{"formula": "MnRuBe4", "sg": "F-43m", "xc": "DFT-r2SCAN", "V/N [Å³/atom]": 9}
{"formula": "La2Ru2Ga", "sg": "C2/c", "xc": "DFT-r2SCAN", "V/N [Å³/atom]": 22}
{"formula": "Hf3Ti2Ga3", "sg": "P63/mcm", "xc": "DFT-r2SCAN", "V/N [Å³/atom]": 18}
{"formula": "Ag3Te2Se", "sg": "Immm", "xc": "DFT-r2SCAN", "V/N [Å³/atom]": 23}
{"formula": "Ba6AuIn2N", "sg": "P21/c", "xc": "DFT-r2SCAN", "V/N [Å³/atom]": 40}
{"formula": "CeTe2Se", "sg": "Cmcm", "xc": "r2SCAN+rVV10", "V/N [Å³/atom]": 29}
{"formula": "perovskite dysprosium orthogallate", "xc": "DFT-r2SCAN", "V/N [Å³/atom]": 11}
{"formula": "LaNi2Al9", "sg": "I41/amd", "xc": "DFT-r2SCAN", "V/N [Å³/atom]": 16}
{"formula": "MgNiCoO4", "sg": "Imma", "xc": "r2SCAN+U", "V/N [Å³/atom]": 10}
{"formula": "Ba3PtIn3", "sg": "C2/m", "xc": "DFT-r2SCAN", "V/N [Å³/atom]": 35}
{"formula": "Y3Fe2Si3", "sg": "Cmcm", "xc": "DFT-r2SCAN", "V/N [Å³/atom]": 19}
{"formula": "Sc4NiRh2Ag", "sg": "R-3m", "xc": "DFT-r2SCAN", "V/N [Å³/atom]": 17}
{"formula": "Tl3Pu2VS6", "sg": "C2/m", "xc": "DFT-r2SCAN", "V/N [Å³/atom]": 25}
{"formula": "Cs2(SH)I", "sg": "P21/m", "xc": "r2SCAN+rVV10", "V/N [Å³/atom]": 34}
{"formula": "MgZnGeO4", "sg": "Imma", "xc": "DFT-r2SCAN", "V/N [Å³/atom]": 10}
{"formula": "Fe2Rh4ZnAl", "sg": "P4/mmm", "xc": "DFT-r2SCAN", "V/N [Å³/atom]": 13}